Y3Gd5O12 in C2 by r2SCAN -> piezoelectric coefficient e_33 along the direction of its maximum 0.04 C/m2, d_33,max 0.2 pC/N, maximum shear piezoelectric coefficient 0.2 pC/N, hydrostatic piezoelectric coefficient d_h 0.2 pC/N, algebraically smallest principal piezoelectric strain constant under a polar-axis field 0.0 pC/N, largest thin-film transverse piezoelectric coefficient e31,f 0.01 C/m2
tetragonal germanium(IV) sulfide in I-42d by PBEsol -> piezoelectric coefficient e_33 along the direction of its maximum 0.02 C/m2, d_33,max 1.9 pC/N, maximum piezoelectric voltage constant g_33 23.5 mV m/N, maximum shear piezoelectric coefficient 13.7 pC/N, hydrostatic piezoelectric coefficient d_h 0.0 pC/N, largest squared coupling factor of the longitudinal thickness mode 0.0 %